DFT results

- Bi₂SeTe₂, sheet, -2% in-plane uniaxial strain perpendicular to the shortest lattice vector: PBEsol (remark: doubtful) ionization energy 5.88 eV
- L12 AuNi₃: LDA formation energy from the elements 0.08 eV per atom
- orthorhombic barium metasilicate (BaSiO₃) (Amm2), -1% (001) biaxial strain: RPBE E_strained − E_unstrained 1.814 meV atom⁻¹, avg. in-plane stress (+ = tension) -2.108 GPa
- cubic ordered Ga₀.₇₅Al₀.₂₅N (P4̄3m), +0.5% uniaxial deformation along [111]: PBE (remark: without LO-TO splitting) highest optical phonon frequency at Γ 675 1/cm